Computed values

orthorhombic Ba3CaSe4 (Cmmm) by r2SCAN and r2SCAN+rVV10 -> electronic part of the relative permittivity (εel) 4.92, ionic contribution to the dielectric constant 8.20, refractive index n 2.22, birefringence magnitude 0.005, R (below Eg) 0.143, electronic polarizability 36.3 Å³ per formula unit